DFT (PBE) run on ZrCdCSe in P3m1, trigonal, (11-20) surface plane, 4.0 Å thick finished: calculated E_g (direct) = 1.177 eV
DFT (PBE) run on Bi3SbS6, neutral Bi vacancy (site 3 of 3) in a sheet, 30-atom cell (remark: doubtful) finished: WF = 5.4 eV
PW91 run on SnTi3Na8O12 in C2, monoclinic (remark: doubtful: it includes the strain energy of another functional's geometry) finished: formation enthalpy = -2.3 eV atom⁻¹
r2SCAN meta-GGA run on Hf2N2O in C2/c, (001) surface, 9.6 Å film finished: γ_surf = 2.4 J/m²